First-principles data

MEAM (force field) run on iridium (Ir) (No. 166), (11-20) face, slab thickness = 10.8 Å finished: γ_surf = 3.00 J/m^2